MnZrSr2O6 (Fm-3m) by DFT-HSE06 (remark: not the ground state) => volume per atom 12 A^3/atom